| Crystal | Symmetry | Case | Method | Calculated electronic band gap [eV] | expt. |
|---|---|---|---|---|---|
| HfGeTiSiO8 | I-4m2 | at 20 GPa | PBE | 1.93 | - |
| ordered Mg0.5Zn0.5O | P3m1, no. 156 | P3m1 ordering, 17% unlike pairs | HSE06@PBE | 3.10 | Mg0.5Zn0.5O (alloy): band gap 4.5 eV (film, metastable solid solution) |